Computed values

1. pristine (2×2) adatom–rest-atom Si(111) slab after HCl adsorption at 5.9 per nm², removal of one surface atom as SiCl3(g), periodic surface cell, 1.53 nm² in area: r2SCAN+rVV10 (remark: not checked against measurements; a rebuilt layer, which a real surface needn't reach; an upper bound) energy of removal at the most favourable site found, using surface ligands where any are needed 3.10 eV
2. zircon-type ZrSiO₄, F_O-N_O complex, charge -1, spin 1/2, about Cs symmetry, nucleus: O with 1 Si at 1.61 Å and 2 Zr at 2.15 to 2.18 Å, 2.15 Å from the atom with the most spin: hybrid DFT (HSE06) (remark: this charge is never the stable one) ¹⁷O isotropic hyperfine coupling constant 6.77 MHz, anisotropic part b of the ¹⁷O hyperfine interaction (A∥ = a_iso + 2b) -2.27 MHz, spin density integrated over the atom's Voronoi cell 0.045 electrons, N_s↑ − N_s↓ in the atom's PAW sphere -0.001 electrons, p contribution to the site's PAW-sphere spin magnetisation 0.003 electrons
3. gas-phase protolysis Co(EtCp)2 + CH3OH → Co(CH3O)(EtCp) + EtCpH, EtCpH: 1-ethylcyclopentadiene: ωB97X-D3(BJ) new Co–O bond length in the first product 1.77 Å, Mayer's bond order for the new cobalt-oxygen bond in the first-listed product 0.94, Hirshfeld stockholder charge on the first product's cobalt atom 0.36 e, length of the newly formed H–C bond in the second product 1.11 Å, Mayer bond index for the H-C bond formed in the second product 0.92
4. intermediate of the gas-phase protolysis Rh(hfac)(CO)2 + (CH3)2NNH2 → Rh(CH3N(CH3)NH)(CO)2 + Hhfac, singlet, whose only reacting bonds are the old H-N and the new Rh-N; Hhfac: hexafluoroacetylacetone (enol), hfac: hexafluoroacetylacetonate: ωB97X-D3(BJ) H–O separation for the bond created by the reaction 1.56 Å, Mayer bond order of the new H–O bond made by the reaction 0.21